Calculated properties

HSE predicts that Cd3ZnSeTe3 in Cm has a computed smallest direct gap of 1.288 eV and a hole mass (harmonic mean over directions) of 0.240 m_e.

DFT-LDA predicts that SrMgPtGe2 in I-4m2 (+1.5% biaxial strain in the (001) plane) has a density of states within about 0.2 eV of the Fermi level of 0.367 states/eV per atom.

GGA-PBEsol gives tetragonal BeCN2 in I-4m2 a shear modulus (Hill average) of 35.56 GPa, a Young's modulus (Hill average) of 97.34 GPa, an elastic constant C11 of 212.7 GPa, an elastic constant C12 of 8.84 GPa and an elastic constant C13 of 84.81 GPa.

In the lab, AgAlS2 (chalcopyrite, I-42d) shows a density of 3.94 g/cm³. r²SCAN predicts that monoclinic silver aluminum sulfide in C2/c has a density of 3.929 g/cm³, a mean distance to the nearest neighbour of 2.380 Å, a lattice constant a of 8.605 Å, a lattice constant b of 9.117 Å, a lattice constant c of 5.827 Å and a β of the conventional cell of 132.6 °.

GGA-PBEsol gives orthorhombic Ca2GaPdRh in Imm2 an elastic Debye temperature of 287.8 K.

GGA-PBEsol gives trigonal AlAu2InZn in P3m1 a lowest optical phonon at the zone centre (negative if imaginary) of 45.03 cm⁻¹.

OFR2 predicts that cubic AuCs2F6K in Fm-3m (remark: doubtful: a missing or small moment may come from starting with too little spin, or none) has a density of states within about 0.2 eV of the Fermi level of 1.034 states/eV per atom.

HSE predicts that Cs2InScS4 in P-3m1 (on the lattice of Rb2InScS4) has a computed band gap of 2.83 eV.

rev-vdW-DF2 gives tetragonal CuNi2Si in I4/mmm a formation energy of -0.34 eV/atom.

r2SCAN+D4 predicts that GaInO3 II (uniaxially strained by -0.75% along [11-20]) has an energy relative to the unstrained cell of 0.395 meV/atom and a uniaxial stress, positive in tension of -1.480 GPa.

MACE-MPA-0+D3(BJ) (machine-learned potential) gives monoclinic AgAlS2SnTe2 in C2 a volume of 27.6 Å³/atom.

r²SCAN predicts that TiAgZn2 in Fm-3m has a density of 7.848 g/cm³, a mean distance to the nearest neighbour of 2.700 Å, a lattice constant a of 6.236 Å and a mean distance from the Ti site to its 8 nearest neighbours of 2.700 Å.